First-principles data

1. pristine Cu(110) after an uptake of 8.4 Br atoms nm⁻², recoil ejection of Br from the surface, Br recoil perpendicular to and away from the surface, outermost site, 2 Br–Cu surface bonds, cell area 0.72 nm², 0 K: r2SCAN molecular dynamics (remark: not checked against measurements) estimated outward kinetic energy Ek retained by the bromine atom after ejection by a recoil of 4.441 eV 1.25 eV
2. orthorhombic antipolar HfO2 (space group No. 61, Pbca) containing terbium on 6.25% of its cation sites and charge-balancing oxygen vacancies on 1.56% of its O sites, zero external stress, random alloy modelled by one Hf30Tb2O63 SQS: r2SCAN+rVV10 effective coordination number of Tb 6.9, average length of bonds to Tb 2.303 Å, effective coordination number of Hf 6.7, average length of bonds to Hf 2.128 Å, effective coordination number of O 3.4, average length of bonds to O 2.133 Å
3. wurtzite GaN, As–Zn complex (As_N–Zn_Ga), charge 0, spin 1/2, about Cs symmetry, nucleus: Ga with 4 N at 1.93 to 1.97 Å, 3.24 Å from the atom with the most spin: DD-PBE0 on HSE06 geometries (remark: the isotropic part lacks core polarization) isotropic hyperfine parameter a(⁶⁹Ga) -11.7 MHz, ⁶⁹Ga anisotropic hyperfine parameter b (A∥ = a + 2b) 0.58 MHz
4. fourth transition state in the aqueous cleavage of the Si-O bond of SiF3-OSiH3 (a cluster model of SiO2) by acetic acid, 3 further explicit waters, etchant at 1 mol/L, associative path; at this point: Si-O breaks: B3LYP-D4/C-PCM length of the Si–O bond to the leaving group 2.811 Å, abs(ν_imag) 70 cm⁻¹
5. aqueous conversion of [Ru(H2PO4)(OH)3(H2O)2] (octahedral, triplet, ligand bound by 1 phosphoryl O, protonated at phosphoryl O ×2) to [Ru(H2PO4)(OH)3(H2O)] (trigonal bipyramidal, singlet, ligand bound by 1 phosphoryl O, protonated at phosphoryl O ×2), balanced by liquid water; ligand, in any protonation state: phosphate: PBE0-D3(BJ)/SMD//B3LYP-D4 with no outer waters (remark: not checked against measurements) standard Gibbs energy change at 25 °C 3.5 kJ/mol
6. periodic bulk crystal of LaCl3 [P63/m], etch reaction LaCl3(s) + 2 PEt3(g) → LaCl3(PEt3)2(g): RPBE//r2SCAN+rVV10 (remark: only r2SCAN+rVV10 has a lab check's verdict) overall reaction energy, normalized per atom removed 0.05 eV
7. ZrO2, tetragonal, S.G. P42/nmc, cation sites 6.25% Ba and 12.5% Ta, zero external stress, random alloy modelled by one Zr26Ta4Ba2O64 SQS: r2SCAN+rVV10 (remark: the tetragonal cell is distorted, and is tetragonal only on average) V per cation 34.65 Å3
8. diamond (C), substitutional Hg atom (Hg_C), charge 0, spin 1, about C2v symmetry, nucleus: C with 3 C at 1.49 to 1.50 Å and 1 Hg at 1.96 Å, with the most spin, mean of 2 alike: HSE06 smallest-magnitude principal value of the ¹³C hyperfine tensor 4.29 MHz, ¹³C hyperfine principal value A2 (intermediate in magnitude) 5.85 MHz, ¹³C hyperfine principal value Azz (largest in magnitude) 83.5 MHz, core-polarization contribution to the ¹³C isotropic hyperfine coupling constant -32.3 MHz